DFT (PBE) predicts that V₃O₂N in No. 123 has a net magnetic moment μ of 0.00 Bohr magnetons per atom.